Simulation summary

orthorhombic Hf6Zn5In (Immm) / r2SCAN meta-GGA / unscreened free-electron (Drude) plasma energy: 3.11 eV / lowest principal unscreened plasma frequency: 2.93 eV / energy of the lowest-lying plasmon: 15.17 eV / plasmonic quality factor −ε1/ε2 at 633 nm: 0.00 / solar absorptance αs (opaque): 43 % / daylight transmission at 10 nm thickness: 25 %
tetragonal ScZn4 (I4/mmm) / r2SCAN meta-GGA / Sc 3d orbital occupancy per atom: 2.2 / band center ε_3d − EF of occupied Sc states: -1.56 eV / Zn 3d orbital occupancy per atom: 10 / band center ε_3d − EF of occupied Zn states: -7.59 eV
double perovskite Ba2DySbO6 / r2SCAN meta-GGA / K/G: 1.67 / longitudinal wave velocity: 6.04 km s⁻¹ / S-wave velocity VS: 3.49 km s⁻¹ / Debye sound velocity vD: 3.87 km s⁻¹ / Debye temperature: 467 K / amorphous limit of the lattice thermal conductivity: 1.2 W/m·K
tetragonal Sc6ZrSn (P4/mmm) / r2SCAN meta-GGA / G-modulus: 29.2 GPa / Young's modulus: 75.9 GPa / Poisson's ratio ν: 0.30 / density: 4.17 g/cc / K: 62.7 GPa / AU: 2.3
Zr2Bi (I4/mmm) / r2SCAN meta-GGA / Zr 4d PDOS at EF (states/eV/Zr atom): 0.85 / Bi 6s PDOS at EF (states/eV/Bi atom): 0.007 / Bi 6p PDOS at EF (states/eV/Bi atom): 0.090
monoclinic Sr3CuRhO6 (C2/c) / r2SCAN meta-GGA / Cu 3d orbital occupancy per atom: 9.2 / occupied Cu 3d band center relative to the valence band maximum: -2.83 eV / Rh 4d orbital occupancy per atom: 7.0 / occupied Rh 4d band center relative to the valence band maximum: -3.41 eV / O 2p orbital occupancy per atom: 5.1 / occupied O 2p band center relative to the valence band maximum: -3.09 eV
cubic Pd4InSe8 (F-43m) / r2SCAN meta-GGA / band center ε_4p − EF of occupied Se states: -3.54 eV
thiospinel zinc thiochromite / r2SCAN meta-GGA / electron density-of-states effective mass: 0.21 m₀ / effective density of states in the conduction band at room temperature: 2.4e+18 cm⁻³ / ΔE to next CB (same spin): 0.63 eV / absolute energy difference between the majority- and minority-spin conduction band edges: 0.61 eV / hole eff. mass: 3.0 m₀ / hole DOS mass mdh: 9.7 m₀